tetragonal Hf2TiO6 (hafnium titanium oxide) in P4_2/mnm | r2SCAN (remark: doubtful) | CBM effective mass: 1.85 m0
TeSeO4 in Pmc21 | r2SCAN+D3(BJ) | CBM effective mass: 0.89 m0
monoclinic ScClI2 in C2/m | r2SCAN+D3(BJ) (remark: doubtful) | CBM effective mass: 1.56 m0
monoclinic MoWSSe3 in P2_1/m, two-dimensional structure, 1L | r2SCAN+D3(BJ) | CBM effective mass: 0.42 m0
tetragonal Na5PO4Te in P4/nmm | HISS | CBM effective mass: 0.39 m0
trigonal SnO2 (tin(IV) oxide) in P-3m1 | PBEsol+D3 | CBM effective mass: 0.27 m0; vs measured: SnO2 (P42/mnm): electron mass 0.3 m_e (density-of-states)
monoclinic GaInTeS in Pm | r2SCAN+D3(BJ) | CBM effective mass: 0.17 m0
trigonal InGeTe3 in P-31m | r2SCAN+D3(BJ) (remark: doubtful) | CBM effective mass: 0.39 m0
monoclinic AlInPSb in Cc | PBEsol | CBM effective mass: 0.08 m0
ScInCrWO8 in P3m1 | vdW-DF-cx (remark: doubtful) | CBM effective mass: 2.15 m0
Sr2ZnO2I2 in I4/mmm | HISS+SOC | CBM effective mass: 0.38 m0
monoclinic CaThI6 (calcium thorium iodide) in C2/m | r2SCAN+D3(BJ) | CBM effective mass: 1.07 m0
trigonal Sr3Pb2Nb4O15 (strontium lead niobium oxide) in P3m1 | r2SCAN | CBM effective mass: 0.89 m0
triclinic Cd4Zn2S5Se in P1 | SG4 | CBM effective mass: 0.12 m0
MgTa2Se3S in Pmn21 | PBEsol (remark: doubtful: the gap is so narrow that the bands may be inverted) | CBM effective mass: 0.55 m0
Sb2Se3 (diantimony triselenide), two-dimensional structure | LDA | CBM effective mass: 0.12 m0
monoclinic SnPb2CaTe3S in Pm | HSE06 | CBM effective mass: 0.30 m0
wolframite-type gallium orthoniobate | r2SCAN | CBM effective mass: 1.08 m0
orthorhombic Mg5S3Te2 in Immm | MS2 (remark: doubtful) | CBM effective mass: 0.28 m0
orthorhombic Fr5Br4I in Immm | TASK | CBM effective mass: 0.38 m0
Na2LiRhH6 in Fm-3m | mBEEF | CBM effective mass: 0.71 m0
cubic Cs2NaScH6 (cesium sodium scandium hydride) in Fm-3m | WC | CBM effective mass: 0.84 m0
trigonal Li2ReI6 (lithium rhenium iodide) in P-31m | PBEsol (remark: not the ground state; doubtful) | CBM effective mass: 0.81 m0
tetragonal Mg2CdZn2Se5 (magnesium cadmium zinc selenide) in I-4m2 | r2SCAN-L | CBM effective mass: 0.16 m0